Calculated properties

Au₂NiFeLa₃ [No. 8] / DFT (r2SCAN) (remark: not the ground state) / total magnetic moment per atom 0.3 Bohr magnetons per atom
LaLu3O4F4 [Imm2] / DFT (r2SCAN) / electron effective mass m* 0.94 m0